| compound | functional | remark | result |
|---|---|---|---|
| Pnma MoO3(100) on Immm Sr2PdO3(001) | r2SCAN+rVV10 | - | separation work 0.778 J/m^2; closest atomic contact across the interface 2.58 Å; dipole-induced potential shift at the interface 3.29 eV |
| Pd (111) on YF3 (010) | r2SCAN+rVV10 | this method failed a lab check: a work of adhesion's change between two substrates | ideal work of separation (W_sep) 0.500 J/m^2; interfacial work of adhesion (bounded above by 2γ of the metal) 0.498 J/m^2; contact angle 137 degrees |